Simulation summary

With RPA@r2SCAN, we obtain for Sr$_2$AgBi in Fm$\bar{3}$m, #225 a total energy with respect to the P4/mmm structure (form 1) of -124.7 meV atom⁻¹.
Calculations on cubic double perovskite Sr$_2$AlTaO$_6$ with LDA (remark: doubtful: it includes the strain energy of another functional's geometry) yield a total energy with respect to the P4/mmm structure (form 1) of -48.68 meV atom⁻¹.